When orthorhombic Nb3SeS in Cmcm is calculated with rev-vdW-DF2 (remark: doubtful), the energy of mixing from Nb3Se2 and Nb3S2 in the I4/mmm structure is 3.103 meV/atom.